First-principles data

Formula, System, Theory, Remark, "Base-10 logarithm of the forward rate per unoccupied site in s⁻¹, from the gas at 1 Torr, 25 °C", "Base-10 logarithm of the forward rate per unoccupied site in s⁻¹, from the gas at 1 Torr, 250 °C", "Base-10 logarithm of the forward rate per unoccupied site in s⁻¹, from the gas at 1 Torr, 600 °C"
"Si(100)-(2×1), with one Cl on each dimer atom", "etch step (*Si)SiCl3 + Cl(g) → *Si• + SiCl4(g) (Cl• breaking the last Si-Si back bond; once the site has reacted with 2 Cl2), 1.18 nm² cell", transition-state theory on RPBE//r2SCAN+rVV10, r2SCAN+rVV10 missed its lab check on barriers; includes the strain of a crowded layer; semilocal DFT tends to lower or remove radicals' barriers; without the halogen atom's spin-orbit coupling, -1.5, 1.0, 2.4